Formula	Space group	Method	Bulk modulus K [GPa]
TiIrSn	F-43m	DFT-r2SCAN	158
intermetallic Ta7Os2Sn	R-3m	DFT-r2SCAN	235
TiReB (titanium rhenium boride)	Cmcm	DFT-PBE	274
NbRhGe (niobium rhodium germanide)	Pnma	DFT-r2SCAN	221
Tl2Hg3S4 (thallium mercury sulfide)	C2	r2SCAN+rVV10	10
PbEu2SnTe4 (lead europium tin telluride)	P4/mmm	DFT-r2SCAN	40
intermetallic Sc2Pd2Pb	P4/mbm	DFT-r2SCAN	104
ordered ReAs0.25P0.75	R3	DFT-r2SCAN	197
NaYHg4O4 (sodium yttrium mercury oxide)	C2/m	DFT-r2SCAN	53
LaNi2Si2 (lanthanum nickel silicide)	I4/mmm	DFT-r2SCAN	124
Cr5RuB4 (chromium ruthenium boride)	P4/m	DFT-PBE	303
ScPt4Al	I4/mmm	DFT-r2SCAN	212